First-principles data

Ca2OF2 in Cmmm / r2SCAN / volume: 14.4 Å³ per atom